Crystal; Case; Functional; Remark; Result
near-interface V_P-H defect in an Al₂O₃/In-terminated InP(001) stack; 2.0 Å into InP from interface 1 (cation-terminated top (001) face of InP, in contact with Al₂O₃); HSE06; "one site in one model; a metastable level; includes a wider rearrangement of the stack; this method missed its lab check"; transition level above valence band of InP (+1/0) 0.04 eV
O-vacancy defect close to the HfO₂-on-InP(001) interface (InP termination: In); 3.3 Å into the amorphous HfO2 from interface 1, the upper cation-terminated (001) face of InP against HfO2, at a site bonded to 4 Hf; TASK; "one site in one model; one charge is only metastable; not converged with the cell's size; a lower structure may be missing; the same calculation in HSE06 missed its lab check"; "transition level above valence band of InP (+2/+1) 5.17 eV; transition level above valence band of InP (+2/0) 3.62 eV"